Compound & Space group & Case & Theory & Remark & Result \\
\hline
amorphous InGaZnO4 & - & O atom (bonded to 2 In, 1 Ga and 1 Zn; 3.04 Å from the defect) at an O vacancy holding one H (charge -1; as H on metal; the missing O was bonded to 1 In and 3 Ga; nearest metals Ga at 2.0 Å, Ga at 2.2 Å, Ga at 2.5 Å, In at 2.5 Å and In at 2.9 Å) & r2SCAN meta-GGA & not checked against measurements; a learned potential made the glass; metals trap two of the electrons, and in HSE06 such forms are almost never as stable as charge +1; without the cell's charged background, about 0.2 eV higher per unit of positive charge; with the core hole its sign may differ & O 1s binding energy shift in the initial-state approximation, relative to the O mean in the pristine film -0.25 eV; O 1s BE shift (initial state only, same atom, defective minus pristine) 0.08 eV \\
Ta(110) with Mo in a quarter of its top layer & - & - & r²SCAN+rVV10 & the added element's arrangement is assumed & Mo d-band center relative to EF, topmost layer 0.37 eV; Ta d-band center relative to EF, topmost layer 1.15 eV \\
clean TiN(100) & - & tricarbonyl(trimethylenemethane)ruthenium adsorbed on a full inhibitor layer of benzenethiol (bound by PhSH → C6H5S* + ½ H2; 2.8 per nm²), 1.78 nm² cell & rev-vdW-DF2//r²SCAN+rVV10 & not checked against measurements; its electronic state is in doubt & non-dissociative adsorption energy (negative if bound) -0.44 eV \\
V_O in amorphous In-Ga-Zn-O (In:Ga:Zn = 4:1:1 at. ratio) & - & mean over samples & HSE06 (relaxed in HSE06) + transition-state theory with r²SCAN prefactors & a learned potential made the glass; not checked against measurements & activation energy for defect diffusion (charge +2, 100–400 °C) 1.33 eV \\
a-Al2O3 slab with 7.2 surface OH per nm² & - & reaction O-H* + HfI4 → O-HfI3* + HI, 1.11 nm² cell & optB88-vdW//r²SCAN+rVV10 & r2SCAN+rVV10 missed its lab check on barriers; a higher saddle may lie on the way; a lower path may exist; includes a surface proton's move; one patch of a glass that a learned potential made; other bonds change too; the slab has a lower form & ETS − EIS, with the adsorbed state as initial state (IS) 0.77 eV \\
gas-phase bond cleavage in WHF3⁻ yielding WHF2 + F⁻ & - & - & ωB97M-V//ωB97X-D3(BJ) & not checked against measurements; a ground state's spin is unsure & fragmentation energy at 0 K 3.75 eV \\
NH2⁻ formation via the gas-phase ion-pair process Ga(NH2) + e → NH2⁻ + Ga⁺ + e & - & - & B2GP-PLYP-D3(BJ)//ωB97X-D3(BJ) & not checked against measurements & thermodynamic threshold (T = 0 K) 8.98 eV \\
4H-silicon carbide & - & Co hopping between interstitial positions, path: the lowest for long-range travel within one plane, charge 0 & HSE06 hybrid DFT & the supercell may bias an open shell's anisotropy; not checked against measurements & ∂Em/∂ε_biax in the (001) plane, tensile strain positive -59 meV/%; min. dE_m/dε over orientations (uniaxial stress ∥ [100], tensile ε > 0) -92 meV/%; maximum strain derivative of the migration barrier over orientations, uniaxial stress along [100] (tensile strain positive) 15 meV/% \\
amorphous In-Ga-Zn oxide (In:Ga:Zn = 1:3:6) & - & Ga atom (neighbours O at 1.85, 1.88, 1.92, 1.98 and 2.04 Å; nearest metal Zn at 2.78 Å; 4.06 Å from the defect) at an O vacancy (charge +1; the missing O was bonded to 2 Ga and 1 Zn; nearest metals Ga at 1.7 Å, Ga at 1.8 Å, Zn at 2.6 Å, Zn at 3.2 Å and Ga at 3.3 Å) & LAK on r²SCAN geometries & a learned potential made the glass; this form is never the stable one in HSE06 & integrated s spin density within the atom's PAW sphere -0.001 electrons; atomic p spin population (PAW sphere) -0.002 electrons; nd↑ − nd↓ in the atom's PAW sphere 0.000 electrons \\
adsorbed CH3NC(CH3)NCH on Rh(111) & - & - & RPBE//rev-vdW-DF2 & the same calculation in rev-vdW-DF2 missed its lab check; some starts fell apart, so it may be short-lived & E_f [CH4(g)/NH3(g)/H2(g) reference] 5.82 eV \\
MeCHO adsorbed on Si(100)-(2×1), with one H on each dimer atom & - & coverage 0.85 per nm², reacted: C2H5O (with H from the surface, on Si) & HSE06-D3//r²SCAN+rVV10 & not checked against measurements; other products may be lower & adsorption energy with surface reaction, referenced to the gas-phase molecule (exothermic negative) -1.85 eV \\
a-HfO2 slab with 6.7 surface OH per nm² & - & full inhibitor layer of benzotriazole (bound by benzotriazole + OH* → C6H4N3* + H2O), 1.19 nm² cell, 4.2 molecules per nm² & r²SCAN+rVV10 & one patch of a glass that a learned potential made & largest opening diameter after removal of the most weakly bound molecule 1.6 Å; fractional surface coverage by the molecules' van der Waals spheres 0.95; diameter of the largest pinhole in the layer 1.5 Å; average layer height above the surface, taken at the molecules' uppermost atoms 4.6 Å \\
α-cristobalite SiO2(101) with 4.9 single silanols per nm² & - & reaction O-H* + SiMe3(NMe2) → O-SiMe2(NMe2)* + CH4 (first ligand exchange), 1.63 nm² cell & transition-state theory on ωB97M-V//r²SCAN+rVV10 & r2SCAN+rVV10 missed its lab check on barriers; a higher saddle may lie on the way & log10 of the rate coefficient in s⁻¹ for crossing the barrier out of the adsorbed state at 100 °C -15.3; log10 of the rate coefficient in s⁻¹ for crossing the barrier out of the adsorbed state at 200 °C -9.5; log10 of the rate coefficient in s⁻¹ for crossing the barrier out of the adsorbed state at 300 °C -5.6; log10 of the rate coefficient in s⁻¹ for crossing the barrier out of the adsorbed state at 400 °C -2.9 \\
dissociation of adsorbed CH2C(CH)OH into adsorbed CH2C(CH)O and H on Ru(10-11) & - & - & RPBE//rev-vdW-DF2 & - & reaction barrier measured from the adsorbed reactant 0.88 eV \\
Cl⁻ + WCl2(NH2)⁺ ion-pair channel of gas-phase WCl3(NH2) under electron impact & - & - & PBE0-D3(BJ)//ωB97X-D3(BJ) & not checked against measurements; a ground state's spin is unsure & thermodynamic threshold (T = 0 K) 7.88 eV \\
amorphous indium gallium zinc oxide with an atomic ratio of In:Ga:Zn = 1:1:4 & - & O atom (bonded to 1 Ga and 2 Zn; 2.91 Å from the defect) at interstitial H (charge +1; as a hydroxyl; nearest metals Ga at 2.5 Å, Zn at 2.5 Å, Zn at 2.5 Å, Zn at 2.6 Å and Zn at 2.9 Å) & r2SCAN meta-GGA & such values missed their lab check; a learned potential made the glass & ¹⁷O QCC (C_Q) 4.72 MHz; asymmetry ηQ of the quadrupole coupling tensor 0.17 \\
CH3CH(CH3)NCCHN(ads) → CH3C(CH3)NCCHN(ads) + H(ads) on CoAl(110) with mixed Al/Co termination & - & - & optB88-vdW//rev-vdW-DF2 & the same calculation in rev-vdW-DF2 missed its lab check & reaction barrier measured from the adsorbed reactant 0.81 eV \\
B-tantala & - & Sc-for-Ta substitution, in the growth that favours it most, with chemical potentials relative to the elements of -8.43 eV for Sc and -8.07 eV for Ta & r²SCAN with HSE06 band edges & not checked against measurements & formation energy at the VBM for charge state 0 4.04 eV; formation energy at the VBM for charge state -1 4.96 eV; formation energy at the VBM for charge state -2 6.11 eV; midgap formation energy 1.37 eV \\
amorphous indium gallium zinc oxide with an atomic ratio of In:Ga:Zn = 2:2:1 & - & In atom (with a share of the trapped electrons; neighbours O at 2.06, 2.13 and 2.32 Å; nearest metal In at 2.83 Å; 2.84 Å from the defect) at interstitial H (charge -1; as a hydroxyl; nearest metals Ga at 2.4 Å, Zn at 2.4 Å, Ga at 2.6 Å, In at 2.8 Å and Zn at 2.9 Å) & r²SCAN ΔSCF & not checked against measurements; a learned potential made the glass; it may ionize in a larger cell; metals trap two of the electrons, and in HSE06 such forms are almost never as stable as charge +1; without the cell's charged background, about 0.2 eV higher per unit of positive charge & In 3d core-level binding energy shift relative to the In average in the defect-free film -0.54 eV \\
cleavage of the Ge–H bond in the SiGe cluster model Ge(SiH3)2(OH)–H by HF in aqueous solution & - & 3 further explicit waters, etchant at 1 mol/L, associative path & ωB97M-V/SMD//B3LYP-D4 & this method missed its lab check & electronic energy of the entrance-channel complex relative to the separated-reactant asymptote -33.0 kJ mol⁻¹; electronic energy of the first transition state (Ge–F bond formation with 4 hydrogen transfers) with respect to the isolated reactants 9.3 kJ mol⁻¹; ΔEel(separated reactants → intermediate adduct) -50.1 kJ mol⁻¹; electronic energy of the second transition state relative to the separated reactants (Ge-H breaks and 4 H transfers) 80.2 kJ/mol; product complex (PC) electronic energy relative to infinitely separated reactants -39.1 kJ mol⁻¹ \\
the aqueous equilibrium [TaF5(OH)]⁻ ⇌ [TaOF5]²⁻ + H⁺ & - & - & PBE0-D3(BJ)/SMD//B3LYP-D4 with no outer waters and a literature proton hydration energy & the same calculation in ωB97M-V/SMD missed its lab check; the method's mean absolute error on like measurements is 4.1 log units & pK_a at 25 °C 10.0 \\
C & Fd-3m & interstitial C next to interstitial H, charge +1, Cs symmetry, local vibrational mode: the 5th highest of 6 found about its light atoms, mostly of atoms other than the defect's H and C & r2SCAN meta-GGA & - & harmonic frequency ω 1532 cm^-1 \\
m-phase ZrO2 (P21/c), Sn dopant at 3.12% of cation sites, non-charge-compensated O vacancies at 3.12% of O sites & - & stress-free, one quasi-random Zr31SnO62 cell & HSE06 on r²SCAN+rVV10 geometries & not checked against measurements & relative energy with respect to the ferroelectric Pca2_1 phase -65.3 meV per formula unit \\
gas-phase electron-impact dissociative ionization e + (CF3)2C=CH2 → F⁺ + CF3C(CF2)CH2 + 2e & - & parent molecule: hexafluoroisobutene & B2GP-PLYP-D3(BJ)//ωB97X-D3(BJ) & this method's mean absolute error is over its lab check's limit & thermodynamic threshold (T = 0 K) 22.19 eV \\
non-crystalline Ga-Zn oxide of metal composition Ga:Zn = 2:1 & - & O atom (bonded to 1 Ga and 2 Zn; 3.22 Å from the defect) at an O vacancy holding one H (charge -1; as H on metal; the missing O was bonded to 2 Ga and 1 Zn; nearest metals Ga at 1.4 Å, Zn at 1.5 Å, Ga at 2.1 Å, Zn at 3.1 Å and Ga at 3.3 Å) & r2SCAN meta-GGA & not checked against measurements; a learned potential made the glass; metals trap two of the electrons, and in HSE06 such forms are almost never as stable as charge +1; without the cell's charged background, about 0.2 eV higher per unit of positive charge; with the core hole its sign may differ & O 1s binding energy shift in the initial-state approximation, relative to the O mean in the pristine film -0.64 eV; O 1s BE shift (initial state only, same atom, defective minus pristine) -0.12 eV \\
monoclinic (P21/c) HfO2 with Y on 6.25% of the cation sites and compensating vacancies on 1.56% of the O sites & - & clamped to the polar phase's (001) plane at 0% biaxial strain, in its own lowest orientation, one quasi-random Hf30Y2O63 cell & r²SCAN+rVV10 & - & Y effective coordination number 6.3; d_mean(Y), bond length 2.234 Å; Hf effective coordination number 6.6; d_mean(Hf), bond length 2.124 Å; O effective coordination number 3.4; d_mean(O), bond length 2.128 Å \\
excess hydrogen atom in a-Pd80Si20 & - & in one cell, at the most stable site, with nearby atoms Pd 1.76, Pd 1.94, Pd 1.96, Pd 2.05, Pd 2.15 Å away, without zero-point energy & RPBE on rescaled r²SCAN geometries & the same calculation in r2SCAN missed its lab check on diffusion barriers; a learned potential made the glass & solution energy per atom at the energetically most favourable site, relative to H2(g) -0.01 eV \\
reaction Al(N(CH3)2)(CH3)2* → Al(CH3)2* + N(CH3)2* on Mo(110) & - & - & optB88-vdW//rev-vdW-DF2 & this method puts whole depositions too far uphill & energy of reaction with all species adsorbed separately 0.02 eV \\
orthorhombic TiNiSi & Pnma & r2SCAN structure, axes b < a < c & HSE06 hybrid DFT & - & specific Sharvin conductance, (111) plane 0.0604 ×10¹⁵ S/m² \\
antipolar Pbca polymorph of Hf0.5Zr0.5O2 containing 6.25% lanthanum in its cation sublattice and 3.12% fluorine in its anion sublattice & - & stress-free, one quasi-random Hf15Zr15La2O62F2 cell & DFT (PBEsol) & not checked against measurements & short lattice constant of the pseudocubic cell 5.056 Å; intermediate axis length of the pseudocubic unit cell 5.110 Å; long-axis lattice parameter of the pseudocubic cell 5.256 Å \\
the gas-phase dissociative ionization e⁻ + MnI(CO) → MnI + CO⁺ + 2 e⁻ & - & - & r²SCAN-D4//ωB97X-D3(BJ) & not checked against measurements & thermodynamic threshold (T = 0 K) 14.81 eV \\
Si0.5Ge0.5(100)-(2×1), with one Cl on each dimer atom & - & reaction Cl* + Si2H6 → H* + SiH2(SiH3)Cl, 1.22 nm² cell & r²SCAN+rVV10 & one random arrangement of the alloy & H–Si bond length of the newly formed bond in the product 1.49 Å \\